Simulation summary

* low-density a-InGaZnO4 (ρ = 5.53 g/cm³), Ga atom (neighbours O at 1.83, 1.83 and 1.86 Å; H at 1.67 Å; nearest metal In at 3.03 Å; 1.67 Å from the defect) at an O vacancy holding two H (charge +2; as one H on metal and a hydroxyl; the missing O was bonded to 2 In, 1 Ga and 1 Zn; nearest metals Ga at 1.7 Å, Zn at 2.0 Å, In at 2.6 Å, In at 2.9 Å and Ga at 3.1 Å): LAK ΔSCF on r2SCAN geometries (remark: not checked against measurements; a learned potential made the glass; without the cell's charged background, about 0.2 eV higher per unit of positive charge) Ga 2p core-level shift (CLS) from the mean Ga binding energy in the pristine film 0.56 eV